Calculated properties

zinc-blende GaAs in F-43m, -1.5% biaxial strain in the (111) plane; WC; electron effective mass 0.03 m_0 [experimental value: unstrained GaAs (zincblende, F-43m): electron mass = 0.068 m_e]